Computed values

| compound | space group | functional | result |
|---|---|---|---|
| triclinic Y₄Zr₃O₁₂ | P-1, triclinic | r2SCAN meta-GGA | rms displacement at 298 K (O, a) 0.074 Å; rms displacement at 298 K (O, b) 0.075 Å; rms displacement at 298 K (O, c) 0.082 Å |
| tetragonal KNaPrNbO₅ | P4/nmm, tetragonal | r2SCAN meta-GGA | highest phonon frequency 853 cm-1; highest longitudinal phonon frequency at gamma 853 cm-1; mean phonon frequency 307 cm-1; Debye temperature of the mean phonon frequency 590 K; widest phonon gap 60 cm-1; zero point energy 57.2 meV/atom |